{"compound": "GaMo₂Ta", "space_group": "P4/mmm, No. 123", "method": "DFT-HSE06", "calculated bandgap energy [eV]": 0.00}
{"compound": "NbCoNiSi2", "space_group": "I-4m2", "method": "DFT (LDA)", "calculated bandgap energy [eV]": 0.00}
{"compound": "CuNdP₂", "space_group": "I4̄m2, No. 119", "method": "DFT-PBEsol", "formation energy per atom [eV atom⁻¹]": -0.88}
{"compound": "In₄AuCuSc₆", "space_group": "I4/mmm, No. 139", "system": "-3% biaxial strain in the (001) plane", "method": "DFT-HSE06", "density of states within about 0.4 eV of the Fermi energy [states/eV per atom]": 0.581, "mean in-plane normal stress in the tension-positive convention [GPa]": -2.305}
{"compound": "SnKSeS₂", "space_group": "P1, No. 1", "method": "DFT-PBEsol", "mean atomic volume [Å^3/atom]": 28.6}
{"compound": "Bi₃Cu₄Ag₄Sb", "space_group": "P4̄3m, No. 215", "method": "DFT-r2SCAN", "mean atomic volume [Å^3/atom]": 20.6}
{"compound": "Fe₂BaSb₂", "space_group": "I4/mmm, No. 139", "method": "DFT-r2SCAN", "remark": "not the ground state; doubtful: it relaxed to a cell whose proportions differ from the given one's by over 8%", "softest optical mode frequency at q = 0 (negative if unstable) [cm⁻¹]": -47.35}
{"compound": "AlNiMn", "space_group": "P4/nmm, No. 129", "method": "PET-OMat-S (machine-learned potential)", "incompressibility [GPa]": 177}
{"compound": "Hf4Ir4BiSb3", "space_group": "P-43m", "method": "DFT-PBEsol", "birefringence (ne − no)": 0.000}
{"compound": "Al₂ScCNO", "space_group": "R3̄m, No. 166", "method": "DFT-HSE06", "electron effective mass [mₑ]": 0.45}
{"compound": "In₃Au₂Sb", "space_group": "P4̄m2, No. 115", "method": "HISS", "density of states within about 0.2 eV of the Fermi energy [states/eV per atom]": 0.291}
{"compound": "Ni₂PdCo", "space_group": "P4/mmm, No. 123", "method": "DFT-PBEsol", "magnetic moment per atom [μB per atom]": 0.89}
{"compound": "Al₄InP₄As", "space_group": "R3m, No. 160", "system": "-2% uniaxial strain along [1-100]", "method": "DFT-PBEsol", "strain-induced change in total energy [meV atom⁻¹]": 3.025, "axial stress under uniaxial loading (tensile positive) [GPa]": -2.191}
{"compound": "SnPdY₂", "space_group": "Amm2, No. 38", "method": "DFT (LDA)", "density of states within about 0.2 eV of the Fermi energy [states/eV per atom]": 0.612, "mean Fermi velocity ⟨vF⟩ [10⁵ m/s]": 3.150}
{"compound": "AgLaSr₂F₈", "space_group": "I4/mmm, No. 139", "method": "DFT-PBEsol", "mean atomic volume [Å^3/atom]": 15.8}
{"compound": "AgMgCsS₂", "space_group": "Cmme, No. 67", "system": "+1.5% biaxial strain in the (010) plane", "method": "PET-OMAD-S+D3(BJ) (machine-learned potential)", "mean atomic volume [Å^3/atom]": 24.9}